Computed values

1. Ca(001) in contact with C-terminated WC(0001) (tungsten carbide type): r2SCAN+rVV10 work of separation 3.49 J/m^2, work of adhesion Wad (at most 2γ_metal) 1.10 J/m^2, wetting angle θ 0 °, film–substrate separation 1.67 Å
2. hexagonal TlInS₂(0001) on an orthorhombic Ta₃N₅(001) substrate: r2SCAN+rVV10 work of separation 0.560 J/m^2, shortest nearest-neighbor distance across the interface 2.56 Å, interface dipole -0.376 eV
3. bcc Li(110) on a cubic YB₆(111) substrate: r2SCAN+rVV10 work of separation 1.52 J/m^2, shortest nearest-neighbor distance across the interface 2.22 Å, contact potential difference Φ(Li) − Φ(YB₆) -1.02 eV
4. tetragonal Ta₂Si(101) on a cubic BAs(110) substrate: r2SCAN+rVV10 (remark: this method failed a lab check: work of separation) work of separation 2.88 J/m^2
5. P63/mmc Sc2O2S(0001) on Pnma LaYO3(110): r2SCAN+rVV10 work of separation 0.949 J/m^2, shortest nearest-neighbor distance across the interface 1.97 Å, interface dipole 2.18 eV
6. fcc Cu(110) on a cubic HfO₂(110) substrate: r2SCAN+rVV10 (remark: this method failed a lab check: work of separation) work of separation 1.90 J/m^2
7. Im-3m Mo(111) on Pm-3m YB6(111): r2SCAN+rVV10 work of separation 3.24 J/m^2, shortest nearest-neighbor distance across the interface 2.07 Å, contact potential difference Φ(Mo) − Φ(YB₆) -0.207 eV
8. hexagonal YGa₂(101̄1) on a hexagonal Zr(0001) substrate: r2SCAN+rVV10 work of separation 2.85 J/m^2, shortest nearest-neighbor distance across the interface 2.80 Å, contact potential difference Φ(YGa₂) − Φ(Zr) -0.260 eV
9. Pm-3n Nb3Sn(100) on Fm-3m Cu(100), fit 3: r2SCAN+rVV10 work of separation 3.29 J/m^2, shortest nearest-neighbor distance across the interface 2.60 Å, contact potential difference Φ(Nb₃Sn) − Φ(Cu) -0.396 eV
10. fcc Al(111) on a chalcopyrite AgGaTe₂(110) substrate, lattice match 2: r2SCAN+rVV10 (remark: this method failed a lab check: work of separation) work of separation 0.748 J/m^2
11. trigonal BaMg₂As₂(0001) on an orthorhombic Ag₂SO₄(001) substrate: r2SCAN+rVV10 work of separation 1.24 J/m^2, shortest nearest-neighbor distance across the interface 1.99 Å, interface dipole -1.24 eV
12. cubic CdTe(110) on a cubic SrO(100) substrate: r2SCAN+rVV10 work of separation 0.386 J/m^2, shortest nearest-neighbor distance across the interface 2.22 Å, interface dipole 1.68 eV
13. R-3 MgTiO3(01-12) on I41/amd SrCu2O2(100): r2SCAN+rVV10 work of separation 1.81 J/m^2, shortest nearest-neighbor distance across the interface 1.87 Å, interface dipole 0.964 eV
14. cubic SiGe(110) on a cubic IrP₃(110) substrate: r2SCAN+rVV10 work of separation 2.51 J/m^2, shortest nearest-neighbor distance across the interface 2.34 Å, interface dipole 0.377 eV
15. tetragonal AlGaAs₂(100) [zincblende (110)] on an orthorhombic CsS(011) substrate: r2SCAN+rVV10 work of separation 0.441 J/m^2, shortest nearest-neighbor distance across the interface 2.49 Å, interface dipole 2.31 eV
16. hexagonal MoN(112̄0) on a cubic BaMoO₃(111) substrate, lattice match 2: r2SCAN+rVV10 work of separation 3.84 J/m^2, shortest nearest-neighbor distance across the interface 2.04 Å, contact potential difference Φ(MoN) − Φ(BaMoO₃) 0.0955 eV